Calculated properties

Within rev-vdW-DF2, a substitutional I atom in the top layer of Ru(10-10) (I moves off-site on relaxation) (remark: metastable, as the impurity lies lower away from the site) is found to have a signed vertical distance of I above the clean slab's top atoms of 1.20 angstrom, a deviation of the iodine atom from the regular lattice position of 1.34 angstrom, a shortest d(I–Ru) of 2.74 angstrom, an I Bader charge of -0.15 e and a maximum relaxation distance of any host atom of 0.08 angstrom. substitutional I at the Ti site 4.6 Å below the Si/Ti-terminated C54-TiSi2(131) surface (axis convention a < b < c) was studied in rev-vdW-DF2 (remark: metastable, as a structure with a displaced host atom lies lower), where its signed vertical distance of I above the clean slab's top atoms equals -4.57 angstrom, its deviation of the iodine atom from the regular lattice position equals 0.58 angstrom, its shortest d(I–Si) equals 2.54 angstrom, its shortest d(I–Ti) equals 2.84 angstrom, its I Bader charge equals -0.46 e and its maximum relaxation distance of any host atom equals 0.58 angstrom. Within rev-vdW-DF2, I in place of one Si atom 0.6 Å below the Ni-terminated δ-Ni2Si(100) surface (axes b < a < c, I relaxes off the site) is found to have a signed vertical distance of I above the clean slab's top atoms of 1.01 angstrom, a deviation of the iodine atom from the regular lattice position of 1.62 angstrom, a shortest d(I–Ni) of 2.52 angstrom, an I Bader charge of -0.15 e and a maximum relaxation distance of any host atom of 0.17 angstrom. substitutional I at a lattice site 2.2 Å below the stepped Rh(211) surface was studied in rev-vdW-DF2 (remark: metastable, as a structure with a displaced host atom lies over 1 eV lower), where its signed vertical distance of I above the clean slab's top atoms equals -2.03 angstrom, its deviation of the iodine atom from the regular lattice position equals 0.21 angstrom, its shortest d(I–Rh) equals 2.60 angstrom, its I Bader charge equals 0.41 e and its maximum relaxation distance of any host atom equals 0.17 angstrom.